First-principles data

In₂HfSiO₇ [Cm] by PBEsol (remark: doubtful) -> hole mass (harmonic mean over directions) 2.713 m_e
Al₅GaP₃As₃ [P31m] by PBE -> hole mass (harmonic mean over directions) 0.313 m_e, shear modulus (Hill average) 42.33 GPa, Young's modulus (Hill average) 106.5 GPa, highest zone-centre vibration of the computed cell 405.2 cm⁻¹, energy of mixing from Ga2PAs and Al2PAs in the P3m1 structure 4.587 meV/atom, Poisson's ratio (Hill average) 0.258
NaLiAl₂Si₄O₁₂ [C2] by PBEsol (remark: doubtful) -> hole mass (harmonic mean over directions) 3.247 m_e
Li₄C₂SO₅ [C2] by PBEsol (remark: doubtful) -> hole mass (harmonic mean over directions) 2.198 m_e
Pb3Sn2GeP6 [P31m] by PBE+D3(BJ) (remark: doubtful) -> hole mass (harmonic mean over directions) 0.451 m_e
half-Heusler ScPdSb by PBEsol (remark: doubtful: the gap is so narrow that the bands may be inverted) -> hole mass (harmonic mean over directions) 0.305 m_e
beta-indium(II) selenide, 2D sheet, 1 layer by PBE+D3(BJ) -> hole mass (harmonic mean over directions) 3.607 m_e
Rb₂Au₂IBr₅ [P1] by MS2 -> hole mass (harmonic mean over directions) 0.218 m_e
ZnSiN₂ (zinc silicon nitride) [P3m1] by PBEsol -> hole mass (harmonic mean over directions) 0.619 m_e, shear modulus (Hill average) 94.31 GPa, Young's modulus (Hill average) 241.6 GPa, elastic constant C11 319.3 GPa, elastic constant C12 125.3 GPa
ordered GeS₀.₅Se₀.₅ [P2₁/m] by LAK -> hole mass (harmonic mean over directions) 0.563 m_e
Li₄SeSO₈ [P1̄] by PBEsol (remark: doubtful) -> hole mass (harmonic mean over directions) 8.240 m_e
Ba₃PbTi₄O₁₂ [I4mm] by PBE (remark: doubtful) -> hole mass (harmonic mean over directions) 1.373 m_e
In₃Ga₃As₅P [Cm] by r²SCAN (remark: doubtful: the gap is so narrow that the bands may be inverted) -> hole mass (harmonic mean over directions) 0.066 m_e
ScSbSe₂Te [R3m] by PBE+D3(BJ) -> hole mass (harmonic mean over directions) 0.554 m_e, shear modulus (Hill average) 26.47 GPa, Young's modulus (Hill average) 65.30 GPa, elastic constant C11 85.76 GPa, elastic constant C12 24.17 GPa
HfGeSi₄N₈ [I4̄] by PBE (remark: doubtful) -> hole mass (harmonic mean over directions) 2.286 m_e
YTaBr₄Cl₄ [P2] by PBE+D3(BJ) (remark: doubtful) -> hole mass (harmonic mean over directions) 1.755 m_e
La₂FeAlO₆ [R3̄] by PBE (remark: not the ground state; doubtful) -> hole mass (harmonic mean over directions) 2.184 m_e
ordered MoS₁.₅Se₀.₅ [Pm], 2D sheet, 2 layers by rVV10 -> hole mass (harmonic mean over directions) 1.182 m_e
InGaP₂N₄O₂ [P1] by WC -> hole mass (harmonic mean over directions) 1.767 m_e
SiGe₃N₄O₂ [P1] by PBE+D3(BJ) (remark: doubtful) -> hole mass (harmonic mean over directions) 2.515 m_e
ScAsSe₂Te [R3m] by LDA (remark: doubtful: the gap is so narrow that the bands may be inverted) -> hole mass (harmonic mean over directions) 0.127 m_e
AlInGa₂S₆ [R3] by PBEsol -> hole mass (harmonic mean over directions) 0.606 m_e, shear modulus (Hill average) 34.67 GPa, Young's modulus (Hill average) 92.68 GPa, highest zone-centre vibration of the computed cell 377.0 cm⁻¹, energy of mixing from InGaS3 and AlGaS3 in the R3c structure 1.581 meV/atom, Poisson's ratio (Hill average) 0.337
BN (boron nitride) [P6̄m2], 2D sheet, 4 layers by LDA -> hole mass (harmonic mean over directions) 0.908 m_e
Cd₄ZnS₂Se₃ [Imm2] by PBEsol -> hole mass (harmonic mean over directions) 0.213 m_e
GaAlSbAs [Cm] by PW91 -> hole mass (harmonic mean over directions) 0.087 m_e
Bi₄Sb₄S₆Te₃Se₃ [Pm] by PBE+D3(BJ) (remark: doubtful: the gap is so narrow that the bands may be inverted) -> hole mass (harmonic mean over directions) 0.827 m_e
Hf₂SnS₆ [C2/m], 2D sheet, 1 layer by PW91 -> hole mass (harmonic mean over directions) 0.367 m_e
In₂Sc₅N₇ [C2/m] by PBE -> hole mass (harmonic mean over directions) 0.849 m_e
Na2CoSnO4 [C2/m] by r²SCAN (remark: doubtful) -> hole mass (harmonic mean over directions) 5.854 m_e
SnGe₂SiO₈ [Pmmn] by SCAN -> hole mass (harmonic mean over directions) 1.351 m_e
ScGa3O6 [R3] by LDA (remark: doubtful) -> hole mass (harmonic mean over directions) 1.843 m_e
ScLa₂FeO₆ [R3̄] by LDA (remark: not the ground state) -> hole mass (harmonic mean over directions) 1.108 m_e, largest spin moment on one atom 4.099 μB